DFT results

crystal & space group & system & theory & result \\
\hline
MgCdZn2O4 & Pm & +2% biaxial strain in the (010) plane & MACE-MPA-0 (machine-learned potential) & volume per atom 13.7 A^3/atom \\
Be₂ZnSe₂Te & I4̄m2, No. 119 & - & DFT-PBEsol & lowest Γ-point phonon frequency excluding acoustic modes (imaginary reported as negative) 82.72 cm^-1 \\
Ga6Al2Se5S3 & P3m1 & +1.5% biaxial strain in the (0001) plane & rev-vdW-DF2 & volume per atom 24.2 A^3/atom \\
SrRu2S6 & P-31m & - & AM05 & ΔHf -0.52 eV per atom \\